First-principles data

Compound & Symmetry & System & Functional & Remark & Result \\
\hline
ordered ZnSe0.25S0.75 & P-43m & Be replacing Zn (Be_Zn), an ordered alloy, with the pure elements as reservoirs & r2SCAN with HSE06 band edges & not checked against measurements & energy of defect formation with the Fermi level at the gap centre -0.20 eV; q minimizing the formation energy E_f(q) at E_F = E_g/2 above the VBM 0.00 e \\
ordered In0.25Al0.75P & P-43m & B replacing P (B_P), an ordered alloy, with the pure elements as reservoirs & r2SCAN with HSE06 band edges & not checked against measurements & energy of defect formation with the Fermi level at the gap centre 3.71 eV; q minimizing the formation energy E_f(q) at E_F = E_g/2 above the VBM -1 e \\
cubic aluminum antimonide & - & vanadium replacing Al, with the pure elements as reservoirs & rev-vdW-DF2 with HSE06 band edges & not checked against measurements & energy of defect formation with the Fermi level at the gap centre 1.82 eV; q minimizing the formation energy E_f(q) at E_F = E_g/2 above the VBM 0.00 e \\
rutile germania & - & K interstitial (K_i), with the pure elements as reservoirs & r2SCAN with HSE06 band edges & a lower state may be missing; not checked against measurements & energy of defect formation with the Fermi level at the gap centre 6.39 eV; q minimizing the formation energy E_f(q) at E_F = E_g/2 above the VBM 1 e \\
ordered Mg0.75Cd0.25Te & P-43m & As replacing Te (As_Te), an ordered alloy, with the pure elements as reservoirs & r2SCAN+rVV10 with HSE06 band edges & not checked against measurements & energy of defect formation with the Fermi level at the gap centre 1.44 eV; q minimizing the formation energy E_f(q) at E_F = E_g/2 above the VBM -1 e \\
ferroelectric LiTaO3 & R3c & Sr on Ta's site, with the pure elements as reservoirs & rev-vdW-DF2 with HSE06 band edges & not converged with the cell's size; not checked against measurements & energy of defect formation with the Fermi level at the gap centre 5.54 eV; q minimizing the formation energy E_f(q) at E_F = E_g/2 above the VBM -3 e \\
rock-salt lead selenide & Fm-3m & Cu interstitial (Cu_i), with the pure elements as reservoirs & DFT-HSE06 & a lower state may be missing; not checked against measurements & energy of defect formation with the Fermi level at the gap centre 0.62 eV; q minimizing the formation energy E_f(q) at E_F = E_g/2 above the VBM 1 e; energy of formation for net charge +1 with the electron chemical potential at the VBM 0.26 eV \\
MgZnO2 & Pmc21 & Ba on Mg's site, an ordered alloy, with the pure elements as reservoirs & r2SCAN with HSE06 band edges & not converged with the cell's size; not checked against measurements & energy of defect formation with the Fermi level at the gap centre 1.62 eV; q minimizing the formation energy E_f(q) at E_F = E_g/2 above the VBM 0.00 e \\